We ran PET-OMATPES (a learned potential) on the B-doped Co Σ27(115) grain boundary (compact substitutional site) and found that its GB segregation energy E_seg per defect is -1.97 eV and its excess volume per unit grain boundary area is 0.405 Å.
When a Σ5 (100) twist boundary in copper with the tight-site atom removed is calculated with PET-MAD (a learned potential), the GB segregation energy E_seg per defect is -0.0753 eV, the interfacial energy of the grain boundary is 1.38 J m-2 and the excess volume per unit grain boundary area is 0.504 Å.
When a Σ5(210) grain boundary in Cu with C in hole 1 and C in hole 2 is calculated with PET-MAD (a learned potential), the GB segregation energy E_seg per defect is -1.11 eV, the interfacial energy of the grain boundary is -1.53 J m-2 and the excess volume per unit grain boundary area is 1.18 Å.
When a (20-23) grain boundary in Ru with C in hole 2 and S for its tight atom is calculated with r2SCAN (relaxing), the GB segregation energy E_seg per defect is -1.11 eV, the excess volume per unit grain boundary area is 0.740 Å and the area-specific resistance is 0.944 fΩ m².
We ran PET-OMATPES (a learned potential) on a Σ17(530) grain boundary in Co, second form, with S in hole 1 and B in hole 2 and B for its tight atom and found that its GB segregation energy E_seg per defect is -1.88 eV, its interfacial energy of the grain boundary is -1.03 J m-2 and its excess volume per unit grain boundary area is 0.636 Å.
We ran PET-MAD (a learned potential) on a Σ13(320) GB in Rh with S_i (site 1) + Si_Rh (roomy site) + P_Rh (tight site) and found that its GB segregation energy E_seg per defect is -1.27 eV, its interfacial energy of the grain boundary is -0.913 J m-2 and its excess volume per unit grain boundary area is 1.72 Å.
When a (10-13) grain boundary in Ru with C in hole 1 and C for its tight atom is calculated with r2SCAN (relaxing), the GB segregation energy E_seg per defect is -0.0237 eV, the excess volume per unit grain boundary area is 0.826 Å and the area-specific resistance is 0.6939 fΩ m².
We ran DFT (r2SCAN) on a Σ7(111) twist GB in iridium containing substitutional chlorine at the expanded site and found that its GB segregation energy E_seg per defect is -1.59 eV and its excess volume per unit grain boundary area is 0.527 Å.
We ran PET-MAD (a learned potential) on Rh Σ11(113) with F_i at GB site 1 and found that its GB segregation energy E_seg per defect is -1.43 eV, its interfacial energy of the grain boundary is -1.48 J m-2 and its excess volume per unit grain boundary area is 0.974 Å.
When a Σ3(112) grain boundary in W with P in hole 1 and C in hole 3 and S for its roomy atom, in a 2-fold cell is calculated with PET-MAD (a learned potential), the GB segregation energy E_seg per defect is -1.25 eV and the excess volume per unit grain boundary area is 1.38 Å.
We ran PET-MAD (a learned potential) on Mo Σ11(332) with O_i at GB site 1 and found that its GB segregation energy E_seg per defect is -2.43 eV, its interfacial energy of the grain boundary is 0.115 J m-2 and its excess volume per unit grain boundary area is 0.384 Å.
When the 2× supercell of a Σ27(115) Cu GB with S_i in cavity 1 and S_Cu at the large-volume site is calculated with PET-MAD (a learned potential), the GB segregation energy E_seg per defect is -0.536 eV, the interfacial energy of the grain boundary is 0.26 J m-2 and the excess volume per unit grain boundary area is 1.37 Å.
When Cu Σ11(113) with O_i at GB site 1 is calculated with r2SCAN (on a learned potential's structure, mesh ang: 32), the GB segregation energy E_seg per defect is -0.594 eV and the interfacial energy of the grain boundary is -0.538 J m-2.
We ran PET-MAD (a learned potential) on a Σ17(410) grain boundary in Mo with its roomy atom taken out and found that its GB segregation energy E_seg per defect is 0.497 eV, its interfacial energy of the grain boundary is 3.08 J m-2 and its excess volume per unit grain boundary area is 0.533 Å.
We ran PET-MAD (a learned potential) on the Rh Σ19(331) GB with co-segregated H (interstitial site 2) and P (small-volume substitutional site) and found that its GB segregation energy E_seg per defect is -0.408 eV and its excess volume per unit grain boundary area is 1.22 Å.
When Rh Σ11(113) with H_i at GB site 1 is calculated with DFT (r2SCAN), the GB segregation energy E_seg per defect is -0.186 eV, the interfacial energy of the grain boundary is 0.253 J m-2, the excess volume per unit grain boundary area is 0.242 Å and the area-specific resistance is 0.2314 fΩ m².
We ran PET-MAD (a learned potential) on a Σ3(111) grain boundary in Ir with P for its roomy atom, in a 2-fold cell and found that its GB segregation energy E_seg per defect is -0.601 eV, its interfacial energy of the grain boundary is -0.653 J m-2 and its excess volume per unit grain boundary area is 1.11 Å.
When a Σ7(123) grain boundary in Mo with S in hole 1 and C in hole 3 and S for its tight atom is calculated with PET-MAD (a learned potential), the GB segregation energy E_seg per defect is -1.73 eV and the excess volume per unit grain boundary area is 1.58 Å.
We ran PET-MAD (a learned potential) on a Σ7 (123) CSL boundary in iridium with solute Si in interstitial void 1 and found that its GB segregation energy E_seg per defect is -1.10 eV and its excess volume per unit grain boundary area is 0.635 Å.
We ran PET-MAD (a learned potential) on a Σ3(112) grain boundary in W with F in hole 1 and Si for its roomy atom, in a 2-fold cell and found that its GB segregation energy E_seg per defect is -1.40 eV and its excess volume per unit grain boundary area is 0.955 Å.
When a Σ19(331) grain boundary in Cu with B in hole 1 and H in hole 2 is calculated with PET-MAD (a learned potential), the GB segregation energy E_seg per defect is -0.571 eV, the interfacial energy of the grain boundary is -0.402 J m-2 and the excess volume per unit grain boundary area is 0.635 Å.
We ran PET-MAD (a learned potential) on a Σ3(112) grain boundary in Mo with S in hole 1 and found that its GB segregation energy E_seg per defect is -1.23 eV, its interfacial energy of the grain boundary is -1.03 J m-2 and its excess volume per unit grain boundary area is 1.06 Å.
When Ru (10-15) GB structure 2 with S_i at site 1 is calculated with PET-MAD (a learned potential), the GB segregation energy E_seg per defect is -1.13 eV, the interfacial energy of the grain boundary is 1.15 J m-2 and the excess volume per unit grain boundary area is 0.548 Å.
When a Σ5(210) GB in Rh with interstitial P at site 1 is calculated with DFT (r2SCAN), the GB segregation energy E_seg per defect is -2.35 eV, the interfacial energy of the grain boundary is -0.855 J m-2, the excess volume per unit grain boundary area is 0.842 Å and the area-specific resistance is 0.5058 fΩ m².